Computed values

[r2SCAN] cubic NiIrTiSc (F-43m, no. 216), (1 1 0)-oriented surface, thickness t = 4.4 Å: surface formation energy = 1.51 J m⁻²
[WC] tetragonal GaBa5 (P4/mmm, no. 123), point defect La_Ba (site 2 of 3), 1 out of 20: near-Fermi-level density of states (DOS, window half-width ≈ 0.4 eV) = 1.369 states/eV per atom